{"compound": "BaSrMgBi2", "space_group": "Cmc21", "method": "r²SCAN+rVV10", "Ba RMS displacement per axis at 298 K [angstrom]": 0.135, "Sr RMS displacement per axis at 298 K [angstrom]": 0.115, "Mg RMS displacement per axis at 298 K [angstrom]": 0.123, "Bi RMS displacement per axis at 298 K [angstrom]": 0.114}